Calculated properties

ωB97M(2)//PBE0-D3(BJ) gives the gas-phase reaction Si(SiH3)(NMe2)3 → Si(SiH3)(NMe2)2 + NMe2 (remark: not checked against measurements) a bond dissociation enthalpy at 298 K of 394.2 kJ/mol. ωB97M-V//PBE0-D3(BJ) predicts that the gas-phase reaction PH2(SiH3) → PH2 + SiH3 has a bond dissociation enthalpy at 298 K of 303.1 kJ/mol, a Gibbs energy of reaction at 298 K and 1 bar of 258 kJ/mol, a Gibbs energy of reaction at 500 K and 1 bar of 228 kJ/mol and a Gibbs energy of reaction at 700 K and 1 bar of 198 kJ/mol.